{"compound": "Fr5PaSe5", "space_group": "C2/m", "method": "r2SCAN+rVV10", "ΔHf [eV/atom]": -1.38}